LAK on r2SCAN geometries run on In-Zn-O in the amorphous phase (In:Zn at. ratio 1:2), Zn atom (bonded to 4 O; 3.01 Å from the defect) at interstitial H (charge -1; as a hydroxyl; nearest metals Zn at 2.2 Å, Zn at 2.2 Å, Zn at 2.6 Å, In at 2.7 Å and In at 2.9 Å) (remark: such values missed their lab check; a learned potential made the glass; it may ionize in a larger cell; metals trap two of the electrons, and in HSE06 such forms are almost never as stable as charge +1) finished: C_Q(⁶⁷Zn) = -13.1 MHz
DD-RSH-CAM run on 1T-HfS2 (P-3m1), Ba on Hf's site (remark: a lower state may be missing) finished: (0/-2) thermodynamic transition level above the valence band edge = 1.53 eV, (0/-2) thermodynamic transition level below the conduction band edge = 0.54 eV
r2SCAN meta-GGA run on Si dangling bond back-bonded to two C and one O near the SiO2/3C-SiC(001) interface, 0.8 Å into the 3C-SiC from interface 1, total charge 0, reaction: Si• + HF → Si-F + H (remark: one path at one site in one model; the released atom ends up bonded, not free; not checked against measurements) finished: forward energy barrier = 1.51 eV
r2SCAN meta-GGA run on iridium (No. 225), (111) cleavage through a layer of substitutional Ni on Ir sites, 3.91 Ni per nm² or 1 per 4 primitive cells of the plane, neutral cell, cut between atomic planes 2.22 Å apart (remark: r2SCAN probably overstates the clean faces' magnetism) finished: cleavage stress σ at an opening of 0.25 Å (unrelaxed) = 35.8 GPa, cleavage stress σ at an opening of 0.45 Å (unrelaxed) = 41.5 GPa, cleavage stress σ at an opening of 0.65 Å (unrelaxed) = 38.4 GPa, cleavage stress σ at an opening of 0.9 Å (unrelaxed) = 30.3 GPa, cleavage stress σ at an opening of 1.4 Å (unrelaxed) = 15.8 GPa, cleavage stress σ at an opening of 2.2 Å (unrelaxed) = 4.70 GPa
r2SCAN on HSE06 geometries run on periclase (magnesium monoxide), N-Na pair (N_O–Na_Mg), charge -1, spin 1/2, about C4v symmetry, nucleus: Mg with 5 O at 2.05 to 2.11 Å and 1 N at 2.10 Å, 2.1 Å from the atom with the most spin finished: e²qQ/h for ²⁵Mg = 0.52 MHz, site spin magnetisation (Voronoi-cell integration) = 0.049 electrons
optB88-vdW//rev-vdW-DF2 run on reaction OH* → H* + O* on Al/Rh-terminated RhAl(110) precovered with 5.9 Al(CH3) per nm², 1.01 nm² cell (remark: not checked against measurements; the surface itself rearranges; an adsorbed state may be short-lived) finished: surface reaction energy ΔE, each adsorbate in its own cell = 1.39 eV
r2SCAN with a full core hole run on Ga-Zn-O in the amorphous phase (Ga:Zn at. ratio 5:1), O atom (neighbours Ga at 1.85 Å (which has 4 O), Ga at 1.87 Å (4 O), Ga at 2.03 Å (4 O); 2.97 Å from the defect) at an O vacancy (charge +2; the missing O was bonded to 3 Ga and 1 Zn; nearest metals Ga at 1.9 Å, Zn at 2.4 Å, Ga at 2.4 Å, Ga at 2.5 Å and Ga at 3.2 Å), 1 eV broadening, energy scale calibrated to ZnO's measured peak (remark: such values missed their lab check; a learned potential made the glass) finished: energy position of peak 5 of 5 in the O K-edge X-ray absorption near-edge structure = 545.4 eV
r2SCAN meta-GGA run on c-Ge (Fd-3m) at a substitutional V doping level of 6.8×10²⁰ cm⁻³ (atomic fraction 1.56%), periodic array of neutral dopants, at the undoped r2SCAN lattice finished: mean normal strain (εxx + εyy + εzz)/3 on freeing the cell = 0.099 %, fractional lattice constant change divided by dopant number density = 1.45 Å³
HSE06 hybrid DFT run on N_2O≡Si• dangling bond with added S, near the Si4O5N2/Si(001) interface, 4.1 Å into the amorphous Si4O5N2 from interface 1 (remark: one site in one model; a lower structure may be missing; the passivant also bonds to other atoms; its rebonding leaves an atom further out short of a bond; this method missed its lab check) finished: ε(+1/-1) − E_VBM, Si = 0.26 eV
rev-vdW-DF2 run on transition state of N penetration into the stepped Mo(321) surface, the most weakly bound atom of an adsorbed layer of 10.8 N atoms/nm² (6 per cell), with the others left on the surface, between its most stable site on the surface and that up to 2.15 Å deep (remark: a whole plane shifted sideways, so it may depend on the slab's size) finished: largest N-induced displacement of a host atom (all N atoms in the cell combined) = 1.60 Å, substrate deformation energy per supercell caused by all its N atoms = 6.69 eV
HSE06 on HSE06+D3(BJ) geometries run on a-SiO2 on monolayer MoS2, added F atom (bonded to 3 Mo at 2.20 Å; 1.9 Å into the monolayer MoS2 from the interface) at an S vacancy with added 2 F (charge 0; 0.8 Å into the monolayer MoS2 from the interface) in a stack (remark: one small model of the interface) finished: IAO-derived net atomic charge q(F) in the ground state = -0.49 e
HSE06 hybrid DFT run on indium gallium zinc oxide (No. 10), Mg-W pair (Mg_Zn–W_In), Ga and Zn ordered in rows, charge +1, spin 1, on the In site with 6 O at a mean 2.19 Å, about C1 symmetry, nucleus: In with 6 O at 2.15 to 2.23 Å, 3.32 Å from the atom with the most spin (remark: sensitive to the k-mesh; the isotropic part lacks core polarization) finished: smallest-magnitude principal value of the ¹¹⁵In hyperfine tensor = 236 MHz, intermediate-magnitude principal value of the ¹¹⁵In hyperfine tensor = 237 MHz, principal ¹¹⁵In hyperfine coupling constant of largest magnitude = 245 MHz
r2SCAN + Kubo-Greenwood on PBEsol geometries run on cobalt disilicide (No. 225), anti-site disordering, long-range order parameter 0.74, where 1 is ordered and 0 random, begun with parallel moments, atoms at rest, averaged over directions (remark: not checked against measurements; not fully relaxed; this functional tends to overestimate metals' moments) finished: spin-resolved residual resistivity for spin aligned with the starting magnetization = 220 μΩ·cm, spin-down residual resistivity (spin antiparallel to the initial moments) = 430 μΩ·cm
HSE06 hybrid DFT run on Ga_As near the pseudomorphic In0.5Ga0.5As/InP(001) heterointerface, 3.8 Å into the In0.5Ga0.5As from interface 1, at a site bonded to 2 Ga + 2 In (remark: one site in one model; one charge is only metastable; this method missed its lab check) finished: ε_vert(+2→+1) − E_VBM(In0.5Ga0.5As) = -0.08 eV, relaxation energy after the vertical transition from charge +2 to +1 = 0.20 eV, 1D configuration coordinate offset ΔQ, charge states +2/+1 = 3.5 amu^½ Å
HSE06 hybrid DFT run on zirconium(IV) silicate (No. 141), F-N pair (F_O–N_O), charge +1, spin 1/2, about Cs symmetry, nucleus: Zr with 6 O at 2.05 to 2.25 Å, 1 N at 2.30 Å and 1 F at 2.34 Å, 2.3 Å from the atom with the most spin (remark: the isotropic part is numerically unsure by about 3 MHz; the isotropic part lacks core polarization) finished: a_iso(⁹¹Zr) = 8.57 MHz
PBEsol at r2SCAN's lattice run on wurtzite GaN (P63mc), Mn on Ga's site next to interstitial Be, charge +1, Cs symmetry finished: average Be–N bond length over 3 bonds to the defect Be = 1.689 Å